Relaxed structures from a DFT study of Sn on Zn's site at the perfect basal screw dislocation in ZnO (P63mc)

They can include metastable forms and reference structures, such as a clean host or a free molecule. Learned potentials proposed many of the starting structures, and made any amorphous part.

The defect in the dipole's cell (O288SnZn287, charge +2), relaxed in r2SCAN:
576
Lattice="16.8602 -15.5683 1.6174 16.7856 15.5684 -1.618 0 0 12.941" pbc="T T T"
O 23.569 7.493 -0.704
Zn 10.503 8.062 -0.637
O 12.369 7.463 -0.46
Zn 21.709 8.139 -0.503
O 21.721 10.101 -0.481
Zn 12.383 10.66 -0.462
O 21.734 4.835 -0.431
Zn 12.371 5.486 -0.393
O 17.987 7.474 -0.401
Zn 16.115 8.093 -0.382
O 16.121 10.066 -0.382
Zn 17.986 10.702 -0.384
Zn 21.714 2.878 -0.294
O 16.12 4.869 -0.31
Zn 17.977 5.506 -0.313
O 17.981 12.674 -0.302
Zn 16.113 13.285 -0.288
O 12.342 2.281 -0.185
O 17.964 2.264 -0.146
Zn 16.092 2.901 -0.13
O 16.122 -0.319 0.135
Zn 17.972 0.303 0.146
O 21.784 -0.326 0.197
Zn 12.38 0.321 0.196
O 3.928 2.303 0.211
Zn 30.107 2.892 0.189
O 17.981 -2.909 0.328
Zn 16.105 -2.292 0.307
O 26.271 2.198 0.334
O 12.379 -2.905 0.384
Zn 21.726 -2.327 0.434
O 10.535 -0.29 0.412
Zn 23.622 0.163 0.531
Zn 7.712 2.879 0.463
Zn 10.525 -2.251 0.579
O 7.711 4.859 0.596
Zn 26.341 5.459 0.587
O 10.514 -5.49 0.674
Zn 23.607 -4.905 0.698
O 23.6 -2.897 0.673
O 24.493 4.74 0.932
Zn 24.512 8.121 0.918
O 27.374 -5.521 0.972
Zn 6.796 -4.828 0.951
O 6.792 -2.856 1.004
Zn 24.502 2.778 1.017
Zn 9.551 5.469 1.017
O 9.55 7.454 0.982
Zn 27.386 -2.315 1.085
O 20.789 7.46 1.102
Zn 20.783 10.717 1.143
Zn 4.929 -2.251 1.22
O 27.389 -0.34 1.25
O 13.316 4.87 1.224
Zn 20.784 5.493 1.193
O 15.183 7.465 1.234
Zn 13.313 8.075 1.16
Zn 18.922 8.1 1.218
O 13.319 10.052 1.153
O 18.925 10.072 1.23
Zn 15.185 10.68 1.238
O 29.237 -2.93 1.256
Zn 6.781 0.372 1.289
O 20.788 2.249 1.333
O 9.488 2.261 1.255
O 18.928 4.863 1.295
Zn 15.18 5.491 1.311
O 15.18 12.656 1.328
Zn 18.913 13.305 1.318
O 4.938 -0.279 1.434
Zn 29.244 0.293 1.441
Zn 13.293 2.902 1.435
O 32.97 -0.31 1.495
Zn 1.19 0.328 1.498
O 15.161 2.275 1.486
Zn 18.913 2.897 1.459
O 15.178 -13.294 1.75
O 18.96 -0.317 1.747
Zn 18.927 -12.647 1.756
O 13.327 -0.31 1.818
Zn 15.184 0.308 1.754
Zn 20.809 0.311 1.82
O 29.133 2.255 1.799
Zn 4.874 2.93 1.833
O 18.93 -10.673 1.923
Zn 15.183 -10.076 1.925
O 15.179 -2.91 1.928
Zn 18.919 -2.295 1.939
O 13.311 -10.713 2.012
Zn 20.798 -10.056 2.011
O 15.174 -8.103 2.005
Zn 18.923 -7.476 2.013
O 18.927 -5.495 2.013
Zn 15.176 -4.885 2.011
Zn 13.311 -2.279 2.002
Zn 9.547 0.348 2.019
Zn 27.286 2.871 1.973
O 20.796 -8.077 2.116
Zn 13.309 -7.482 2.085
O 13.311 -5.511 2.099
Zn 20.792 -4.896 2.113
O 20.793 -2.906 2.054
O 24.657 -0.361 2.086
O 6.707 2.272 2.055
O 9.57 -2.875 2.2
O 27.287 4.826 2.2
Zn 6.756 5.481 2.22
O 9.56 -8.141 2.253
Zn 24.557 -7.495 2.315
O 24.564 -5.502 2.308
Zn 9.581 -4.843 2.287
Zn 24.59 -2.352 2.291
O 23.583 7.421 2.515
O 7.728 -5.483 2.568
Zn 26.432 -4.918 2.594
Zn 7.741 -2.225 2.628
O 10.511 4.863 2.634
Zn 23.585 5.45 2.57
Zn 10.502 8.064 2.6
O 26.423 -2.932 2.691
O 23.526 2.175 2.665
Zn 21.728 8.095 2.72
O 21.727 10.067 2.749
O 3.994 -2.881 2.835
O 21.723 4.85 2.81
Zn 12.371 5.485 2.843
O 12.368 7.462 2.777
O 17.99 7.467 2.832
Zn 12.379 10.659 2.772
Zn 17.986 10.698 2.848
Zn 30.177 -2.304 2.878
O 7.79 -0.256 2.865
Zn 26.422 0.291 2.872
Zn 10.488 2.899 2.875
O 16.124 4.867 2.925
Zn 17.985 5.496 2.915
Zn 16.119 8.089 2.852
O 16.123 10.063 2.853
O 17.981 12.671 2.932
Zn 16.114 13.285 2.947
O 12.344 2.28 3.05
Zn 21.699 2.888 2.971
O 2.13 -0.292 3.113
O 30.172 -0.329 3.053
Zn 32.037 0.308 3.115
Zn 3.992 0.352 3.059
O 17.982 2.268 3.077
Zn 16.108 2.897 3.099
O 17.989 -13.275 3.374
Zn 16.125 -12.664 3.367
O 16.144 -0.315 3.367
O 21.782 -0.32 3.437
Zn 12.381 0.321 3.432
Zn 18.003 0.304 3.365
O 3.928 2.302 3.448
Zn 30.099 2.892 3.415
O 16.12 -10.693 3.542
Zn 17.989 -10.063 3.542
Zn 16.116 -2.288 3.54
O 21.744 -10.663 3.629
Zn 12.369 -10.085 3.627
O 17.985 -8.087 3.633
Zn 16.113 -7.479 3.621
O 16.118 -5.503 3.628
Zn 17.983 -4.884 3.63
O 12.377 -2.911 3.62
O 17.99 -2.904 3.559
O 10.537 -0.291 3.647
Zn 23.621 0.302 3.625
O 26.3 2.204 3.592
O 12.362 -8.115 3.698
Zn 21.746 -7.48 3.733
O 21.75 -5.493 3.727
Zn 12.374 -4.882 3.715
Zn 21.745 -2.306 3.662
Zn 7.713 2.879 3.699
Zn 10.525 -2.253 3.815
O 7.712 4.859 3.834
Zn 26.361 5.474 3.829
O 23.608 -8.101 3.935
Zn 10.504 -7.482 3.871
O 10.511 -5.511 3.901
Zn 23.613 -4.896 3.927
O 23.607 -2.902 3.908
Zn 24.506 8.098 4.134
O 27.371 -5.521 4.209
Zn 6.792 -4.835 4.186
O 6.791 -2.864 4.238
O 24.518 4.808 4.204
O 9.548 7.458 4.219
Zn 27.383 -2.313 4.309
Zn 24.518 2.847 4.273
Zn 9.551 5.474 4.253
O 20.79 7.472 4.339
Zn 20.782 5.506 4.424
Zn 13.313 8.077 4.393
Zn 18.921 8.102 4.449
O 13.318 10.054 4.388
Zn 20.787 10.707 4.366
O 29.233 -2.931 4.49
Zn 4.931 -2.251 4.455
O 27.384 -0.34 4.472
Zn 6.78 0.374 4.525
O 9.488 2.26 4.49
O 13.316 4.87 4.46
O 18.925 4.87 4.535
Zn 15.181 5.491 4.542
O 15.182 7.465 4.468
O 18.925 10.073 4.464
Zn 15.185 10.681 4.471
O 20.77 2.26 4.602
O 15.176 12.657 4.562
Zn 18.916 13.303 4.551
O 4.939 -0.281 4.67
O 32.969 -0.31 4.731
Zn 1.19 0.328 4.733
Zn 29.235 0.295 4.668
O 15.166 2.275 4.715
Zn 13.297 2.903 4.667
Zn 18.9 2.904 4.698
O 15.174 -13.292 4.983
Zn 18.928 -12.645 4.992
O 18.958 -0.315 4.989
Zn 15.194 0.308 4.982
Zn 20.807 0.316 5.035
O 29.148 2.255 5.039
O 13.335 -0.309 5.05
Zn 4.875 2.932 5.068
O 13.308 -10.711 5.241
O 18.933 -10.672 5.159
Zn 15.18 -10.075 5.158
Zn 20.799 -10.05 5.248
O 15.173 -8.102 5.238
Zn 18.926 -7.47 5.248
O 18.934 -5.488 5.247
Zn 15.177 -4.883 5.242
O 15.184 -2.908 5.159
Zn 13.315 -2.279 5.232
Zn 18.928 -2.293 5.171
Zn 27.305 2.885 5.197
Zn 13.307 -7.482 5.314
O 13.313 -5.509 5.332
Zn 20.799 -4.884 5.341
O 20.805 -2.895 5.288
O 24.627 -0.305 5.299
Zn 9.546 0.349 5.253
O 6.707 2.272 5.292
O 20.798 -8.07 5.356
O 9.57 -2.884 5.433
O 27.303 4.837 5.446
O 9.57 -8.127 5.49
O 24.56 -5.494 5.546
Zn 9.578 -4.856 5.514
Zn 24.583 -2.296 5.502
Zn 6.755 5.486 5.454
Zn 24.555 -7.486 5.551
O 7.726 -5.5 5.796
Zn 26.426 -4.903 5.823
Zn 23.578 5.492 5.811
O 23.58 7.457 5.757
Zn 10.5 8.077 5.833
O 26.407 -2.915 5.918
Zn 7.743 -2.226 5.86
O 10.512 4.863 5.869
O 23.519 2.236 5.968
O 12.364 7.468 6.011
Zn 21.722 8.114 5.956
O 21.726 10.084 5.985
Zn 12.378 10.664 6.005
O 3.995 -2.888 6.066
Zn 30.173 -2.304 6.109
O 7.791 -0.258 6.099
Zn 26.407 0.314 6.066
Zn 10.489 2.9 6.109
O 21.72 4.884 6.055
Zn 12.37 5.49 6.076
Zn 17.979 5.505 6.147
O 17.987 7.474 6.067
Zn 16.115 8.093 6.085
O 16.122 10.067 6.087
Zn 17.986 10.702 6.079
Zn 21.682 2.928 6.214
O 16.121 4.87 6.162
O 17.98 12.675 6.166
Zn 16.113 13.286 6.18
O 2.131 -0.294 6.347
O 30.164 -0.329 6.285
Zn 32.031 0.308 6.348
Zn 3.991 0.354 6.294
O 12.345 2.28 6.281
O 17.972 2.27 6.318
Zn 16.098 2.901 6.334
O 17.987 -13.275 6.608
Zn 16.122 -12.663 6.6
O 16.143 -0.313 6.604
Zn 17.999 0.306 6.599
O 21.762 -0.303 6.698
Zn 12.381 0.321 6.661
O 3.927 2.304 6.683
Zn 30.105 2.893 6.652
O 16.12 -10.692 6.774
Zn 17.988 -10.06 6.775
O 17.994 -2.899 6.792
Zn 16.116 -2.288 6.773
Zn 23.572 0.368 6.783
O 26.314 2.216 6.832
O 21.746 -10.663 6.863
Zn 12.382 -10.078 6.862
O 12.367 -8.109 6.934
O 17.985 -8.083 6.866
Zn 16.113 -7.477 6.853
O 16.12 -5.5 6.86
Zn 12.378 -4.877 6.947
Zn 17.984 -4.88 6.86
O 12.379 -2.907 6.851
Zn 21.748 -2.294 6.893
O 10.537 -0.29 6.879
Zn 7.714 2.883 6.935
Zn 21.749 -7.462 6.968
O 21.758 -5.469 6.965
Zn 10.526 -2.252 7.043
Zn 10.511 -7.467 7.102
O 10.514 -5.497 7.134
O 23.624 -2.851 7.15
O 7.712 4.862 7.068
Zn 26.376 5.505 7.061
O 23.606 -8.096 7.169
Zn 23.621 -4.859 7.156
O 27.366 -5.504 7.443
Zn 6.796 -4.834 7.412
Zn 24.513 8.132 7.365
O 6.792 -2.862 7.469
Zn 27.374 -2.317 7.531
Zn 24.564 2.916 7.478
O 24.524 4.856 7.455
Zn 9.552 5.477 7.485
O 9.548 7.462 7.45
O 20.782 7.498 7.577
Zn 13.311 8.081 7.628
O 13.317 10.059 7.621
Zn 20.784 10.718 7.6
O 29.224 -2.923 7.725
Zn 4.93 -2.252 7.685
O 27.352 -0.335 7.689
O 9.489 2.26 7.724
O 13.314 4.873 7.694
Zn 20.764 5.539 7.656
O 15.18 7.469 7.703
Zn 18.909 8.116 7.684
O 18.921 10.085 7.699
Zn 15.185 10.683 7.705
Zn 6.78 0.374 7.758
O 18.919 4.881 7.772
Zn 15.178 5.495 7.778
O 15.176 12.66 7.796
Zn 18.913 13.306 7.785
O 4.939 -0.281 7.902
Zn 29.228 0.292 7.892
O 20.76 2.286 7.854
Zn 13.29 2.905 7.902
Zn 18.875 2.918 7.934
O 32.966 -0.309 7.964
Zn 1.188 0.327 7.966
O 15.159 2.279 7.951
O 15.178 -13.293 8.219
Zn 18.928 -12.644 8.225
O 18.958 -0.309 8.238
Zn 15.185 0.312 8.213
O 13.328 -0.307 8.284
Zn 20.777 0.351 8.258
O 29.147 2.25 8.276
Zn 4.875 2.935 8.302
O 18.932 -10.67 8.393
Zn 15.187 -10.074 8.392
O 15.181 -2.907 8.39
Zn 18.917 -2.291 8.408
Zn 27.317 2.9 8.429
O 13.316 -10.711 8.479
Zn 20.799 -10.047 8.479
O 15.175 -8.101 8.472
Zn 13.311 -7.475 8.548
Zn 18.925 -7.467 8.48
O 18.935 -5.483 8.48
Zn 15.178 -4.882 8.475
O 20.807 -2.868 8.528
Zn 13.314 -2.276 8.466
Zn 9.548 0.347 8.487
O 6.706 2.274 8.525
O 20.797 -8.067 8.583
O 13.313 -5.504 8.567
Zn 20.796 -4.873 8.574
O 9.575 -8.103 8.726
Zn 9.584 -4.838 8.746
O 9.572 -2.869 8.666
O 24.561 -0.229 8.723
O 27.31 4.846 8.679
Zn 6.756 5.491 8.688
Zn 24.557 -7.481 8.779
O 24.563 -5.486 8.771
Zn 24.573 -2.283 8.76
O 7.731 -5.471 9.031
Zn 23.562 5.563 9.03
O 23.573 7.513 8.988
Zn 26.425 -4.885 9.059
Zn 7.741 -2.225 9.094
O 10.511 4.865 9.103
Zn 10.501 8.075 9.063
O 26.399 -2.886 9.16
O 12.365 7.468 9.245
Zn 21.707 8.138 9.197
O 21.721 10.103 9.223
Zn 12.38 10.666 9.24
O 3.994 -2.878 9.3
Zn 30.173 -2.302 9.342
O 7.79 -0.255 9.333
Zn 26.494 0.306 9.314
O 23.5 2.311 9.253
Zn 10.487 2.901 9.344
O 21.717 4.926 9.289
Zn 12.37 5.491 9.312
O 17.986 7.479 9.304
Zn 16.112 8.096 9.321
O 16.121 10.069 9.322
Zn 17.984 10.706 9.317
O 16.118 4.874 9.397
Zn 17.976 5.512 9.389
O 17.979 12.679 9.401
Zn 16.112 13.287 9.415
O 30.155 -0.326 9.513
Zn 3.992 0.354 9.527
O 12.343 2.281 9.518
Zn 21.605 3 9.463
O 2.129 -0.291 9.581
Zn 32.027 0.307 9.58
O 17.959 2.276 9.555
Zn 16.085 2.906 9.571
O 17.988 -13.275 9.842
Zn 16.125 -12.663 9.836
O 16.126 -0.315 9.836
Zn 17.974 0.316 9.835
Zn 12.38 0.321 9.898
O 3.927 2.304 9.916
Zn 30.108 2.895 9.888
O 16.121 -10.691 10.011
Zn 17.989 -10.059 10.01
O 17.982 -2.908 10.02
Zn 16.107 -2.289 10.008
O 21.814 -0.261 9.981
O 21.746 -10.658 10.096
Zn 12.395 -10.07 10.095
O 17.984 -8.082 10.098
Zn 16.11 -7.479 10.09
O 16.115 -5.502 10.096
Zn 17.979 -4.888 10.095
O 12.381 -2.9 10.087
Zn 21.736 -2.337 10.146
O 10.535 -0.289 10.116
O 26.285 2.217 10.058
O 12.37 -8.104 10.169
Zn 21.742 -7.472 10.2
O 21.743 -5.477 10.195
Zn 12.385 -4.868 10.183
Zn 7.713 2.883 10.168
Zn 10.522 -7.438 10.332
Zn 10.525 -2.251 10.283
Sn 23.607 0.571 10.333
O 7.712 4.864 10.301
Zn 26.425 5.563 10.289
O 23.607 -8.088 10.401
O 10.517 -5.475 10.369
Zn 23.61 -4.901 10.386
O 23.599 -2.888 10.37
Zn 24.51 8.131 10.616
O 27.368 -5.505 10.667
Zn 6.796 -4.829 10.652
O 6.792 -2.856 10.706
Zn 24.653 3.127 10.73
O 24.538 5.003 10.673
Zn 9.551 5.477 10.72
O 9.549 7.464 10.684
Zn 27.383 -2.306 10.781
O 20.783 7.496 10.82
Zn 20.781 10.726 10.841
Zn 4.93 -2.249 10.921
O 13.314 4.872 10.928
Zn 20.768 5.541 10.921
O 15.181 7.469 10.94
Zn 13.311 8.08 10.864
Zn 18.909 8.116 10.923
O 13.317 10.058 10.855
O 18.921 10.085 10.936
Zn 15.185 10.682 10.943
O 29.23 -2.921 10.96
O 27.372 -0.323 10.955
Zn 6.781 0.374 10.993
O 9.487 2.262 10.96
O 18.924 4.878 11.006
Zn 15.177 5.496 11.016
O 15.18 12.658 11.032
Zn 18.911 13.308 11.022
O 4.938 -0.278 11.138
Zn 29.248 0.29 11.143
O 20.731 2.244 11.065
Zn 13.29 2.904 11.139
O 32.964 -0.307 11.197
Zn 1.187 0.327 11.2
O 15.159 2.278 11.191
Zn 18.865 2.917 11.177
O 15.178 -13.293 11.454
Zn 18.927 -12.645 11.46
O 13.325 -0.307 11.522
O 18.915 -0.332 11.459
Zn 15.182 0.311 11.454
O 29.15 2.25 11.509
Zn 4.874 2.931 11.537
O 18.931 -10.671 11.628
Zn 15.185 -10.074 11.63
O 15.18 -2.91 11.628
Zn 18.898 -2.312 11.644
Zn 20.712 0.324 11.596
O 13.312 -10.71 11.716
Zn 20.798 -10.051 11.715
O 15.172 -8.101 11.709
Zn 18.921 -7.473 11.718
O 18.924 -5.489 11.718
Zn 15.177 -4.884 11.713
Zn 13.312 -2.275 11.705
Zn 9.547 0.348 11.724
Zn 27.321 2.879 11.678
O 20.794 -8.071 11.819
Zn 13.308 -7.477 11.791
O 13.311 -5.506 11.805
Zn 20.788 -4.894 11.816
O 20.785 -2.894 11.755
O 24.624 -0.391 11.813
O 6.707 2.274 11.76
O 9.572 -2.873 11.905
O 27.297 4.829 11.904
Zn 6.755 5.484 11.924
O 9.585 -8.06 11.959
Zn 24.556 -7.483 12.018
O 24.562 -5.483 12.01
Zn 9.584 -4.845 11.99
Zn 24.589 -2.425 11.985
O 23.518 2.038 12.114
O 7.728 -5.47 12.273
Zn 26.44 -4.919 12.3
Zn 7.742 -2.225 12.331
O 10.511 4.865 12.337
Zn 23.556 5.547 12.317
O 26.427 -2.923 12.397
O 3.993 -2.872 12.538
Zn 30.176 -2.304 12.583
O 7.79 -0.255 12.57
Zn 26.464 0.3 12.591
Zn 10.486 2.901 12.579
O 2.128 -0.289 12.816
O 30.169 -0.328 12.758
Zn 32.036 0.307 12.82
Zn 3.992 0.352 12.763
O 17.988 -13.275 13.077
Zn 16.124 -12.664 13.072
O 16.119 -10.693 13.248
Zn 17.988 -10.063 13.247
O 21.744 -10.662 13.332
Zn 12.386 -10.079 13.338
O 17.983 -8.087 13.336
Zn 16.111 -7.48 13.327
O 16.113 -5.504 13.333
Zn 17.978 -4.889 13.339
O 12.365 -8.112 13.408
Zn 21.743 -7.481 13.438
O 21.744 -5.489 13.431
Zn 12.38 -4.874 13.422
O 23.607 -8.096 13.636
Zn 10.514 -7.457 13.599
